{"formula": "Zn4Hg4S4TeSe3", "sg": "P3m1, trigonal", "xc": "PBE", "energy of mixing ΔE_mix (reference states: ZnHgSSe and ZnHgSTe, both in space group P3m1) [meV/atom]": 1.434}